{"compound": "ordered Hf0.5Zr0.5O2", "space_group": "Cmmm, no. 65", "system": "substitutional chromium impurity at the hafnium site (CrHf), dopant-favourable growth limit, (Δμ_Cr, Δμ_Hf) = (-4.49, -9.21) eV with respect to the elements", "method": "r²SCAN with HSE06 band edges", "remark": "the host itself is unstable; the chemical potentials are unsure; the defect may not keep this charge in a larger cell; not checked against measurements", "charge-state -4 formation energy (EF at the VB maximum) [eV]": 18.08}